Simulation summary

SiC (P63mc, No. 186), PKA on the C sublattice, 4H polytype, on one of the polytype's inequivalent sites, bonded to 4 Si, 192-atom cell at 0 K, kicked along [-0.03 -0.97 1 0.8], 57° from pointing at a bonded neighbour, on a line that passes 1.6 Å from the Si atom 4.1 Å ahead
functional: r2SCAN molecular dynamics
remark: not checked against measurements; from the kinematics of one head-on collision with a free atom
threshold Xe ion energy for any lasting displacement damage: 70.3 eV
electron beam energy threshold for any lasting displacement damage: 107 keV

Si3N4, PKA on the N sublattice, β-Si3N4 structure, on a threefold axis, bonded to 3 Si, 182-atom cell at 0 K, kicked about 3° off [-1010], 50° from pointing at a bonded neighbour, on a line that passes 1.3 Å from the Si atom 1.1 Å ahead
functional: r2SCAN molecular dynamics
remark: not checked against measurements; the damage lies in a narrow window, as a stronger kick left none; from the kinematics of one head-on collision with a free atom
threshold Xe ion energy for any lasting displacement damage: 39.3 eV
electron beam energy threshold for any lasting displacement damage: 81.0 keV